Compound; Space group; Theory; Result; experimental value
KBeP; C2/m, No. 12; r2SCAN meta-GGA; calculated smallest direct band-gap energy Eg,dir 2.50 eV; -
Ba₃Ga₂N₄; Pnna, No. 52; r2SCAN meta-GGA; "modulus of rigidity 31.8 GPa; elastic modulus 84.1 GPa; lateral contraction ratio ν 0.32; mass density 6.16 g/cc; incompressibility K 79.0 GPa; Ranganathan–Ostoja-Starzewski anisotropy index 0.69"; density = 6.148 g/cm³ (orthorhombic, calculated from X-ray cell)
La₂MnAl₃; R-3m, No. 166; r2SCAN meta-GGA; "width of the hyperbolic frequency range 0.00 eV; mean ε2 over 800–2500 nm (interband only, no Drude term) 46"; -
FrCmPo₂; R-3m, No. 166; r2SCAN+rVV10; "ab-plane effective electron mass 0.48 m_e; electron effective mass along c 0.83 m_e"; -
Pd₂AuSn₂; P-3m1, No. 164; r2SCAN meta-GGA; "n(Pd 4d) per atom summed over filled states 9.4; DOS-weighted average of E − EF over occupied Pd 4d states -3.39 eV; n(Au 5d) per atom summed over filled states 9.7; DOS-weighted average of E − EF over occupied Au 5d states -4.34 eV; n(Sn 5s) per atom summed over filled states 1.5; DOS-weighted average of E − EF over occupied Sn 5s states -7.52 eV"; -
Au₅Zn₄Bi; P4/mmm, No. 123; r2SCAN meta-GGA; "Bi-site Vzz 31.4 ×10²¹ V/m²; EFG asymmetry parameter η at the Bi site 0.00; Bi quadrupolar coupling constant CQ (absolute value) 320 MHz; highest ν_NQR(Bi) 53.4 MHz"; -
GaGeI; Cmcm, No. 63; r2SCAN+rVV10; "hole mass along the a-axis 0.059 m_e; hole effective mass along the b axis 1.4 m_e; effective mass of holes in the c direction 1.8 m_e"; -
CdSnSbAs; Cc; r2SCAN+rVV10; "Fermi-level DOS projected onto Cd 4d orbitals (per eV per Cd atom) 0.00; Fermi-level DOS projected onto Sn 5s orbitals (per eV per Sn atom) 0.00; Fermi-level DOS projected onto Sn 5p orbitals (per eV per Sn atom) 0.00; Fermi-level DOS projected onto Sb 5s orbitals (per eV per Sb atom) 0.00; Fermi-level DOS projected onto Sb 5p orbitals (per eV per Sb atom) 0.005; Fermi-level DOS projected onto As 4s orbitals (per eV per As atom) 0.00"; -
Co₄Au₂Si₇; C2/m, No. 12; r2SCAN meta-GGA; mean ε2 over 800–2500 nm (interband only, no Drude term) 23; -
Tl2SnS3; C2/m; r2SCAN+rVV10; "Sn-site Vzz -7.47 ×10²¹ V/m²; EFG asymmetry parameter η at the Sn site 0.95"; -
ZrHSeBr; R3m, No. 160; r2SCAN+rVV10; "n(Zr 4d) per atom summed over filled states 2.8; centre of gravity of the occupied Zr 4d states with respect to the top of the valence band -3.29 eV; n(H 1s) per atom summed over filled states 1.1; centre of gravity of the occupied H 1s states with respect to the top of the valence band -4.82 eV; n(Se 4p) per atom summed over filled states 4.4; centre of gravity of the occupied Se 4p states with respect to the top of the valence band -1.89 eV"; -
Hf5TiC6; C2/m; r2SCAN meta-GGA; "first-neighbor distance r(Ti–C) 2.26 Å; first-neighbor distance r(Hf–C) 2.29 Å"; -